Calculated properties

1. orthorhombic GaNaSe2 (Ibam), using the AgGaSe2 cell parameters: rev-vdW-DF2 hole eff. mass (directional harmonic avg.) 0.457 m_e
2. Ag2CaSiS4 (Pmn21): PBEsol hole eff. mass (directional harmonic avg.) 1.651 m_e
3. tetragonal O5Ta4 (I4/m): r2SCAN cell volume per atom 11.0 A^3/atom
4. TlSe-type InGaSe2 (I4/mcm), at 0.5 GPa: r²SCAN+D3(BJ) calculated energy band gap 0.00 eV